First-principles data

According to DD-PBE0 on HSE06 geometries, a boron self-interstitial in BN (space group F-43m) (charge +2, spin 1/2, about C3v symmetry, nucleus: B with 4 N at 1.53 to 1.60 Å, 2.33 Å from the atom with the most spin, mean of 3 alike) (remark: this charge is never the stable one) has a ¹¹B Fermi contact term A_iso of 22.0 MHz, an axial part b of the boron-11 hyperfine tensor (where A∥ = a + 2b) of 2.53 MHz, a nuclear quadrupole coupling constant of ¹¹B of 0.99 MHz and a site spin magnetisation (Voronoi-cell integration) of 0.023 electrons.

At the HSE level, boron on the carbon site neighboring nitrogen on the carbon site in 4H-CSi (4H polytype, charge +1, spin 1/2, on the hexagonal site of C and the quasi-cubic site of C, about C1 symmetry, nucleus: B with 4 Si at 1.92 to 2.00 Å, part of the defect and with the most spin) (remark: in a test radical the isotropic part was over 25% off the all-electron value) shows a ¹¹B Fermi contact term A_iso of 8.26 MHz and an axial part b of the boron-11 hyperfine tensor (where A∥ = a + 2b) of 23.1 MHz.